| Crystal | Space group | Case | Functional | Remark | Core-level Zn 2p binding-energy shift (relative to Zn on Ga's site at charge -1) [eV] | Initial-state part of the Zn 2p shift (relative to Zn on Ga's site at charge -1) [eV] | Final-state (screening) part of the Zn 2p shift (relative to Zn on Ga's site at charge -1) [eV] |
|---|---|---|---|---|---|---|---|
| CuAu-I ordered InGaAs2 | P-4m2 | S on As's site next to Zn on Ga's site, In and Ga in alternate (001) planes (the real alloy is mostly random), charge 0, atom: Zn with 3 As at 2.45 to 2.46 Å and 1 S at 2.58 Å, part of the defect | r2SCAN ΔSCF | such values missed their lab check, which had only other elements; one k-point can split like atoms by about 0.3 eV | 0.50 | 0.34 | 0.16 |